Q: What does r2SCAN+rVV10 give for the band of the free O-H stretch of weakly hydrogen-bonded OH2 bonded to Y (one mode per cell) at the reacting site after the step Y-O-H* + HfCl4 → Y-O-HfCl3* + HCl (earlier: YCp3 binds at O-H and loses Cp as CpH, then H2O replaces the grafted group's Cp with OH, releasing CpH (twice)) on SiO₂(101) (α-cristobalite, 4.9 single silanols/nm²) (1.6 nm² cell) (remark: not checked against measurements; one OH had gained or lost an atom beforehand, which the equation doesn't show; the product may have lower forms)?
A: The surface-normal component of the infrared intensity per cell is 0.0 km/mol.